As replacing Si at the (103)[010] STGB in C11b MoSi2, one solute per 0.99 nm² of boundary area by DFT-PBEsol (remark: not checked against measurements) → E_seg,min (from a substitutional site in bulk MoSi2, negative if bound) -0.09 eV
Si-site Mo at the commensurate tetragonal MoSi2(110)/TiN(111) heterointerface, N-terminated on the TiN side, 1 antisite/0.71 nm², 4:9 surface-cell match, twist angle 0.1°, strain in TiN of 0.9% and 0.6% by RPBE (remark: not checked against measurements; an idealized interface, with no sites tried inside the TiN; the antisite atom relaxes over 1 Å off that site) → E_seg,min (from a substitutional site in bulk MoSi2, negative if bound) -3.14 eV
B on the Si site at the coincidence interface between tetragonal MoSi2(110) and Ta-terminated TaN(0001) in the WC structure, on the most strongly compressed Si site, 0.71 nm²/solute, 4:9 matched surface cells, rotated 0.1°, TaN strained by 2.8%/2.5% by DFT-r2SCAN (remark: not checked against measurements; an idealized interface, with no sites tried inside the TaN) → E_seg relative to a substitutional site in bulk MoSi2 (negative if bound) -0.40 eV